{"compound": "Ga5InS6", "space_group": "#156", "system": "point defect Sn_In, 1 of 4 replaced", "method": "MS-B86bl", "remark": "doubtful", "net spin moment of the cell [μB]": 0.329, "largest spin moment on one atom [μB]": 0.067}
{"compound": "(10-11) CuNi surface", "space_group": "#166", "system": "4.3 Å thick", "method": "PBEsol", "surface energy [J/m2]": 2.2}
{"compound": "HgZn2Mg3Sr3Ba3N3", "space_group": "#47", "method": "HSE06", "calculated band gap [eV]": 0.0}
{"compound": "ordered In0.7Ga0.1Al0.2P0.8Sb0.2", "space_group": "#6", "method": "PBEsol", "volume [Å³/atom]": 25}
{"compound": "(11-20) BiCuBa surface", "space_group": "#187", "system": "6.9 Å thick", "method": "HSE06", "remark": "doubtful: it includes the strain energy of another functional's geometry", "surface energy [J/m2]": 0.6}
{"compound": "Pd3CdO4", "space_group": "#223", "system": "point defect V_Cd^0, supercell size: 32 atoms", "method": "PBEsol", "density of states within about 0.4 eV of the Fermi level [states/eV per atom]": 0.299}
{"compound": "RhIr", "space_group": "#59", "method": "rev-vdW-DF2", "density of states within about 0.2 eV of the Fermi level [states/eV per atom]": 1.106}
{"compound": "(11-20) ScY3C2Se2 surface", "space_group": "#156", "system": "9.1 Å thick", "method": "r2SCAN", "electron affinity [eV]": 3.3}
{"compound": "SnKH", "space_group": "#11", "method": "r2SCAN", "hole mass (harmonic mean over directions) [m_e]": 0.495}
{"compound": "(010) WLa2N4 surface", "space_group": "#70", "system": "5.3 Å thick", "method": "HSE06", "calculated band gap [eV]": 2.3}
{"compound": "GaAlN2", "space_group": "Pna21", "system": "(010) surface, 6.3 Å film", "method": "TASK", "electron affinity [eV]": 2.1}
{"compound": "Mg2ZnN2", "space_group": "C2/m", "system": "(100) surface, 18.5 Å film", "method": "r2SCAN", "surface energy [J/m2]": 1.3}
{"compound": "Ga3BaSi", "space_group": "#107", "system": "point defect V_Ga^0 (5-fold site), 45-atom host supercell, chemical potentials taken from the elemental phases", "method": "r²SCAN+SOC", "remark": "doubtful: it includes the strain energy of another functional's geometry", "formation energy [eV]": 1.4}
{"compound": "Mn3Co2O8", "space_group": "#12", "system": "point defect Mn_Co^0, supercell size: 26 atoms", "method": "HSE06", "mean outward shift of the defect site's first shell of neighbours [Å]": 0.039, "largest shift of a host atom [Å]": 0.065}
{"compound": "Ag5AuCu10", "space_group": "Immm", "method": "EAM (force field)", "bulk modulus [GPa]": 114}
{"compound": "NiMnGe", "space_group": "#63", "method": "r2SCAN", "remark": "doubtful", "volume [Å³/atom]": 13}